Calculated properties

orthorhombic ordered ScHf0.5Ti0.5Ir2 [Immm], (101) facet, sites: 2 / RPA, on RPBE's structures / CO adsorption energy E_ads calculated within the random-phase approximation (RPA): -1.39 eV